originally adsorbate-free amorphous InGaZnO₄ following an uptake of 6.0 HBr per nm², removal of one surface atom as H2O(g), 1.16 nm^2 surface supercell by rev-vdW-DF2//r2SCAN+rVV10 (remark: not checked against measurements; a rebuilt layer, which a real surface needn't reach; an upper bound; one patch of a glass that a learned potential made) => E_removal (easiest site found, any ligands from the surface) 1.45 eV